First-principles data

formula	space group	theory	result
Y2TaReN6	Pc	DFT-r2SCAN	mass density 8.62 g cm⁻³; E_hull (compound itself excluded from the hull) 15 meV atom⁻¹; cohesive energy of the solid 6.42 eV/atom
Cu2Fe5S8	P1	DFT-r2SCAN	mass density 3.82 g cm⁻³; cohesive energy of the solid 4.17 eV/atom